DFT results

At the DD-r2SCAN level, H<sub>i</sub>–H<sub>i</sub> in baddeleyite-type hafnium oxide (spin state with total moment 0 μB for defect charge +2 and 1 μB for defect charge +1) (remark: one charge is never the lowest (negative U); the pair isn't bound at some charges; the host also self-traps holes; such values missed their lab check) shows a vertical emission energy if radiative (hole capture at charge +1) of 4.75 eV.